According to DFT-r2SCAN, BaFePdAs2 (space group P3m1) has a magnetic moment of 0.00 μB per atom. According to DFT-r2SCAN, Bi₂MoO₆ (space group Cmce) has a magnetic moment of 0.00 μB per atom.